Calculated properties

OH-terminated amorphous SiO2 (4.1 OH nm⁻²), reaction O-[C6H15Si]* + MoCl5 → O-MoCl4* + [C6H15Si]Cl at a full inhibitor layer of butyl(dimethylamino)dimethylsilane (bound by SiMe2(nBu)(NMe2) + H* → SiC6H15* + C2H7N; 2.1 per nm²), less one molecule per cell,, 1.45 nm² surface unit cell, gas-phase pressure of 10 Pa
functional: transition-state theory on rev-vdW-DF2//r²SCAN+rVV10
remark: not checked against measurements; one patch of a glass that a learned potential made; the slab has a lower form; with estimated vibrations
log10 of the rate constant from the adsorbed state in s⁻¹ at 400 °C: -3.2